Calculated properties

We ran DFT (r2SCAN) on diffusion of interstitial Ru in titanium silicocarbide in P6_3/mmc and found that its Bader charge on Ru in the most stable configuration is -1.50 e, its Ru magnetic moment in the lowest-energy configuration is 0.0 Bohr magnetons, its ground-state relaxation volume is 12.3 Å3, its d_min(Ru-Si) in the lowest-energy configuration is 2.28 Å and its d_min(Ru-Ti) in the lowest-energy configuration is 2.52 Å. We ran RPBE on r2SCAN geometries on the recoil ejection of O from the surface of fluorinated monoclinic ZrO2(001), with 7.5 bridging F per nm² (kick along the outward normal to the O atom, which has 2 O-Zr bonds to the surface and lies 0.22 Å below the highest atom, 1.07 nm² cell at 0 K) (remark: not checked against measurements) and found that its ΔE for removal of neutral O to infinity (all atoms frozen) is 8.84 eV. We ran DFT (r2SCAN) on an O atom (bonded to 3 Ga at 1.83 to 2.02 Å) in amorphous Ga2O3 (defect-free, quenched sample 1) (remark: such values missed their lab check; a learned potential made the glass) and found that its ¹⁷O quadrupole coupling constant (C_Q) is 4.95 MHz and its electric-field-gradient (EFG) asymmetry η is 0.62. When HfCl4 adsorbed on a full inhibitor layer of tris(dimethylamino)(methyl)silane (bound by SiMe(NMe2)3 + H* → SiC5H15N2* + C2H7N; 1.4 per nm²) on a-SiO2 (4.1 OH/nm²) (slab cell with a surface area of 1.45 nm²) is calculated with optB88-vdW//r2SCAN+rVV10 (remark: not checked against measurements; one patch of a glass that a learned potential made; the slab has a lower form), the adsorption energy of the intact molecule, negative when bound is -0.90 eV. We ran ωB97X-D3(BJ) on the gas-phase reaction Hf(CH3)2Cp2 + cyclo[OSiH2OSiH2] → Hf(OSiH2OSiH2(cyclo[CHCHCHCHCH]))(CH3)2Cp (second reactant: a molecular model of a siloxane ring of two Si; surface modeled: silica) and found that its activation entropy at 298 K and 1 bar relative to the separated reactants on the singlet surface is -180.5 J/(mol K) and its zero-point energy correction to the activation enthalpy from separated reactants (singlet pathway) is 1.7 kJ mol⁻¹. We ran HSE06-D3(BJ)//r2SCAN+rVV10 on the reaction BH3(g) → BH2* + H* (dissociative adsorption) at the two atoms of one dimer (bare Si and bare Si) on clean Si0.5Ge0.5(001)-2×1 (2.46 nm² cell) (remark: not checked against measurements; one random arrangement of the alloy) and found that its adsorption energy prior to reaction, negative for binding is -2.11 eV and its ΔE_rxn from the separated reactants to the product is -2.02 eV. When gaseous OF⁻ (singlet, anion of: oxygen monofluoride) is calculated with ωB97X-D3(BJ), the ZPE is 0.052 eV and the harmonic vibrational frequency is 845 cm⁻¹. We ran RPBE on an isolated C adatom on W(110) (remark: not checked against measurements) and found that its atomic adsorption energy with respect to the isolated atom (negative means binding) is -7.729 eV. When O on C's site next to P on Si's site in 3C-SiC in F-43m (in its lowest form at each charge) is calculated with hybrid DFT (HSE06) (remark: the pair may not be bound; not checked against measurements), the ε(+3/+2) − E_VBM at ΔV/V = -1.5% (hydrostatic) is 0.328 eV, the ε(+3/+2) − E_VBM at ΔV/V = +1.5% (hydrostatic) is 0.281 eV, the ε(+3/+2) − E_VBM at -2% (001) biaxial strain, lowest-energy orientation is 0.257 eV, the ε(+3/+2) − E_VBM at +2% (001) biaxial strain, lowest-energy orientation is 0.116 eV, the thermodynamic transition level (+3/+2) relative to the valence band maximum, uniaxial stress along [110] giving -1% strain, energetically preferred orientation is 0.220 eV and the thermodynamic transition level (+3/+2) relative to the valence band maximum, uniaxial stress along [110] giving +1% strain, energetically preferred orientation is 0.230 eV. When one sulfur atom captured by a single vacancy in rhodium metal in Fm-3m (S coordinated by 8 Rh) is calculated with DFT (r2SCAN), the minimum S-Rh distance is 2.37 Å and the distance from S to the nearest ideal Rh lattice site (vacant) is 0.53 Å. When a surface Si atom (bonded to 4 Ni and Si, and to Sn of the adsorbate; 0.1 Å above the adsorbate-free surface's top heavy atom) beside reacted SnCl4 (split into Cl2Sn (on Ni and Si) and 2 × Cl (on Si)) on clean (010)-oriented NiSi surface (Pnma convention, b shorter than a and c) (surface concentration Γ = 0.89 nm⁻²) is calculated with r2SCAN ΔSCF on r2SCAN+rVV10 geometries (remark: its lab check passed, but had no case like this; the thin slab distorts; the surface is metastable, as it has a lower form; other products may be lower), the Si 2p3/2 core-level binding energy relative to EF (calibrated against one experimental peak) is 98.87 eV, the Si 2p3/2 BE shift from the substrate signal is -0.70 eV, the initial-state contribution to the Si 2p3/2 core-level shift relative to the substrate peak is -0.54 eV and the final-state (screening) contribution to the Si 2p3/2 binding energy shift from the substrate line is -0.16 eV. We ran rev-vdW-DF2//r2SCAN+rVV10 on the reaction SiMe3(NMe2) → SiMe3* + NMe2* (dissociative adsorption) on unfunctionalized a-Al2O3 (lateral cell size 1.11 nm²) (remark: r2SCAN+rVV10 missed its lab check on barriers; one patch of a glass that a learned potential made) and found that its Ea (from the adsorbed state) is 0.41 eV, its relative energy of the TS (separated reactants = 0) is -1.40 eV and its reverse activation energy is 0.64 eV. We ran r2SCAN + harmonic transition-state theory on an N dangling bond bonded to three Ga, close to the interface of Si3N4 on polar Al0.25Ga0.75N faces (0.9 Å into the Al0.25Ga0.75N from interface 2, the N face, (000-1), of Al0.25Ga0.75N against Si3N4, total charge 0, reaction: N• + H2 → N-H + H) (remark: one path at one site in one model; the released atom ends up bonded, not free; only H's modes are counted; no tunnelling; not checked against measurements) and found that its reverse H/D kinetic isotope effect at 125 °C is 2.8 and its reverse H/D kinetic isotope effect at 400 °C is 1.8. We ran r2SCAN on PBEsol geometries on interstitial boron atom at the 1/2⟨111⟩ screw dislocation in tantalum metal in Im-3m (1/2⟨111⟩ dislocation, line along ⟨111⟩, one defect every 8.5 Å along the dislocation) (remark: this method missed its lab check) and found that its binding energy to the dislocation (positive = attractive) is 0.68 eV. We ran B2GP-PLYP-D3(BJ)//ωB97X-D3(BJ) on the gas-phase dissociative electron attachment e⁻ + SiMe(vinyl) → Si(vinyl) + CH3⁻ (remark: not checked against measurements) and found that its reaction threshold energy from thermochemistry at 0 K is 3.16 eV. When Mn migration by the vacancy mechanism in RuAl in Pm-3m (on Ru's site, paired with a vacancy of Ru, rich limits set by the pure elements or spontaneous vacancies, ignoring other compounds) is calculated with DFT (r2SCAN) (remark: this method missed its lab check; an upper bound; diffusion in real samples may be far faster), the activation energy of diffusion with equilibrium vacancies, Ru-rich is 3.93 eV and the activation energy of diffusion with equilibrium vacancies, Al-rich is 2.51 eV. When the reaction Ga(CH3)3(g) + H* → Ga(CH3)2* + CH4(g) (exchange with a surface group; the molecule's C atom bonds to the surface group's H atom, and the rest of the molecule stays on the surface) at a surface N atom on H-covered GaN(000-1) (H on three top atoms in four, 1.05 nm² cell) is calculated with r2SCAN+rVV10 (remark: not checked against measurements), the activation barrier from the adsorbed state is 1.46 eV, the saddle-point energy relative to the separated reactants is -0.32 eV and the reverse activation energy from the adsorbed products is 0.86 eV. We ran r2SCAN-D4/SMD//B3LYP-D4 with no outer waters on the aqueous conversion of [Cu(C2O4)(H2O)]⁻ (distorted T-shaped, singlet, ligand bound by 2 carboxyl O) to [Cu(C2O4)(H2O)2]⁻ (tetrahedral, singlet, ligand bound by 2 carboxyl O) (balanced by liquid water; ligand, in any protonation state: oxalate) (remark: not checked against measurements) and found that its standard-state Gibbs free energy change (25 °C) is 12.4 kJ mol⁻¹. We ran harmonic transition-state theory on r2SCAN+rVV10//rev-vdW-DF2 on the surface reaction O2(ad) → 2 O(ad) on Ru(10-15) with coadsorbed C2H5 (5.9 nm⁻²) (lateral cell area: 1.35 nm²) (remark: the same calculation in rev-vdW-DF2 missed its lab check on clean surfaces' barriers; the layer has a lower arrangement that the search missed; the layer rearranges into a higher form than its reference, and a lower one may exist; the search may have missed a lower arrangement of the layer; any barrier to entering the layer is left out) and found that its common logarithm of the reaction probability per surface collision from the gas phase at 300 °C, layer blocking not included is 0.0. We ran PBE0-D3(BJ)//ωB97X-D3(BJ) on gaseous VI (name: vanadium monoiodide) (remark: not checked against measurements; probably a little low, as the bonds to iodine come out too short) and found that its vertical EA is 0.99 eV. When a Ge dangling bond (backed by three Ge) near the interface of Al2O3 on Ge(001) (0.5 Å into the Ge from interface 2, the lower (001) face of Ge against Al2O3) is calculated with TASK (remark: one site in one model; the same calculation in HSE06 failed its lab check on Si and SiC), the E(0/-1) − EV, with EV of Ge is 0.08 eV. When Si–Cl bond cleavage by F⁻ in Si(SiH3)3–Cl (a cluster model of halogen-etched silicon) in aqueous solution (6 extra explicit H2O, [etchant] = 1 M, associative pathway) is calculated with LC-ωPBE-D3(BJ)/SMD//B3LYP-D4 (remark: this method missed its lab check), the ΔG of the reactant complex vs. separated reactants (25 °C) is 11.7 kJ mol⁻¹, the Gibbs energy of the addition intermediate at 25 °C measured from the isolated reactants is -16.3 kJ mol⁻¹ and the ΔG of the product complex vs. separated reactants (25 °C) is -29.3 kJ mol⁻¹. When the reaction N-H* + Ru(tmm)(CO)3 → N-Ru(CO)3(tmm·H)* (Ru(tmm)(CO)3 = tricarbonyl(trimethylenemethane)ruthenium) at a full inhibitor layer of benzenethiol (bound by PhSH + NH2* → C6H5S* + NH3; 3.4 per nm²), less one molecule per cell, on non-crystalline Si3N4 with 4.3 surface NH2 and 4.3 surface NH per square nanometer (cell footprint 1.16 nm², gas pressure set to 10 Pa) is calculated with transition-state theory on optB88-vdW//r2SCAN+rVV10 (remark: not checked against measurements; its edge-sharing tetrahedra may be unusually reactive; one patch of a glass that a learned potential made; the slab has a lower form; with estimated vibrations), the Arrhenius activation energy for reaction from the adsorbed state (250 °C) is 1.37 eV, the base-10 logarithm of the unimolecular rate constant from the adsorbed state in s⁻¹ at 250 °C is -0.1, the base-10 logarithm of the reverse rate coefficient in s⁻¹ at 250 °C is 5.3 and the log10 of the forward turnover frequency in s⁻¹ at 250 °C, neglecting the reverse reaction is -7.8. We ran r2SCAN on r2SCAN+rVV10 geometries on Ge replacing Al at the 180° (10-10) DW in wurtzite-phase AlN (zigzag inversion domain boundary (IDB*), charge state q = +1, one defect per 93 Å² of wall, planar wall motion) (remark: not checked against measurements; uncorrected for its images' field, which can attract the wall) and found that its migration barrier for the domain-wall step through the defect, easier direction is 3.338 eV, its barrier to the wall stepping through the defect in the less favorable direction is 3.465 eV, its highest overall energy barrier for domain-wall motion past the defect in the easier direction is 3.453 eV and its highest overall energy barrier for domain-wall motion past the defect in the harder direction is 3.470 eV. When an O atom (neighbours Ga at 1.86 Å (which has 5 O), Ga at 1.88 Å (4 O), In at 2.31 Å (4 O), In at 2.42 Å (6 O); 3.77 Å from the defect) at an O vacancy (charge 0; the missing O was bonded to 3 In and 1 Zn; nearest metals In at 1.7 Å, Zn at 1.7 Å, In at 2.3 Å, In at 2.6 Å and Ga at 3.6 Å) in amorphous InGaZnO4 (1 eV broadening, energy scale calibrated to ZnO's measured peak) is calculated with r2SCAN with a full core hole (remark: such values missed their lab check; a learned potential made the glass), the X-ray absorption onset E_onset at the O K edge (0.25 Mb criterion) is 532.48 eV, the O K-edge absorption centroid position in the 528–548 eV window is 538.74 eV, the O K-edge NEXAFS peak position (1st of 2) is 534.5 eV and the hν at the 2nd of 2 O K-edge absorption maxima is 539.7 eV. We ran ωB97X-D3(BJ) on gaseous TeO⁻ (doublet, anion of: tellurium monoxide) and found that its distance between the tellurium and oxygen atoms is 1.879 Å. We ran DFT (r2SCAN) on Zr migration by the interstitial mechanism in wurtzite AlN in P63mc (path: the lowest for long-range travel within one plane, charge +2) (remark: not checked against measurements) and found that its Em is 2.10 eV, its ΔVm (> 0 if the migration barrier rises under compression) is -2.6 Å3, its dE_m/dε for in-plane biaxial strain, (001) plane (ε > 0 in tension) is 43 meV/%, its minimum strain derivative of the migration barrier over orientations, uniaxial stress along [100] (tensile strain positive) is -12 meV/% and its maximum strain derivative of the migration barrier over orientations, uniaxial stress along [100] (tensile strain positive) is 50 meV/%. When a shorted capacitor of polar (Pca21) Hf0.5Zr0.5O2 (001) between Ti-ended TiN(111) electrodes (8 cation planes thick, ordered alloy, rock-salt TiN strained to fit the film, abrupt single-domain model, polarization counted from cubic fluorite, with 1 O removed for each outermost cation at its top interface, at the top electrode) is calculated with RPBE on r2SCAN+rVV10 geometries (remark: the same calculation in r2SCAN+rVV10 missed its lab check; a band edge is near the Fermi level in r2SCAN+rVV10, so carriers may spill into the film; includes any change in the interface's bonding), the change in the interfacial barrier EC − EF on ferroelectric switching (P away from minus toward the electrode) is 0.81 eV. When a single In atom inserted into an amorphous SiN:H network with 20 at.% H (charge state q = +2, lowest-energy site per supercell, averaged over supercells) is calculated with DFT (r2SCAN) (remark: this method missed its lab check; the glass is a bond-switching model; the guest binds to a flaw of the glass in some cells), the distance between In and the closest atom is 2.23 Å. We ran hybrid DFT (HSE06) on diffusion of interstitial Sn in monoclinic hafnia (path: the lowest for long-range travel along one line, charge 0) (remark: not checked against measurements) and found that its ΔP_min, lowest principal value of the transition-state elastic dipole tensor less the orientational average of the ground-state one (P > 0 for expansion) is 4.1 eV, its intermediate principal value of the saddle-point elastic dipole tensor relative to the orientation-averaged ground state (positive = expansive) is 12.5 eV and its largest principal value of the saddle-point elastic dipole tensor relative to the orientationally averaged ground-state dipole tensor (positive for lattice expansion) is 19.8 eV. When an extra La atom in organosilicate glass (SiCOH) with CH2 as a quarter of its bridges (mean over cells' lowest sites) is calculated with DD-PBE0 on r2SCAN geometries (remark: not checked against measurements; the glass is a bond-switching model), the (+3/+2) thermodynamic transition level above the valence band edge is 3.45 eV, the (+2/+1) thermodynamic transition level above the valence band edge is 3.74 eV and the (+1/0) thermodynamic transition level above the valence band edge is 6.49 eV. We ran rev-vdW-DF2//r2SCAN+rVV10 on the etch step (*Ge)2SiF2 + F2(g) → (*Ge)SiF3 + *GeF (F2 breaking the Si-Ge back bond; once the site has reacted with 1 F2; Ge in place of two of the site's Si neighbours) on Si(100)(2×1)-F, one F atop each dimer atom (A = 1.18 nm² per surface cell) (remark: not checked against measurements) and found that its pre-reaction adsorption energy, negative for a bound state is -0.10 eV and its ΔE from the separated reactants to the product is -6.82 eV.